Calculated properties

Task: estimate the ωB97X-D3(BJ) result for gaseous HNSi (name: iminosilylene).
Answer: N-Si distance 1.542 Å, N-H distance 1.000 Å and H-N-Si angle 180 degrees

Q: What does ωB97X-D3(BJ) give for gaseous HNSi⁺ (doublet, cation of: iminosilylene)?
A: The N-Si distance is 1.647 Å, the N-H distance is 1.018 Å and the H-N-Si angle is 180 degrees.